{"compound": "cubic perovskite SrWO₃", "system": "on the lattice of BaWO3", "method": "PET-OMAD-S (machine-learned potential)", "Voigt–Reuss–Hill shear modulus [GPa]": 54.77, "VRH Young's modulus [GPa]": 148.3, "elastic stiffness constant C11 [GPa]": 307.3, "elastic stiffness constant C12 [GPa]": 99.36, "elastic stiffness constant C44 [GPa]": 34.59, "Poisson's ratio (Voigt–Reuss–Hill average)": 0.353}
{"compound": "Fe₆CoMnNi₂", "space_group": "No. 99", "method": "MACE-MPA-0 (machine-learned potential)", "Voigt–Reuss–Hill shear modulus [GPa]": 58.98, "VRH Young's modulus [GPa]": 156.8, "elastic stiffness constant C11 [GPa]": 288.6, "elastic stiffness constant C12 [GPa]": 40.74, "elastic stiffness constant C13 [GPa]": 124.5, "elastic stiffness constant C33 [GPa]": 221.9}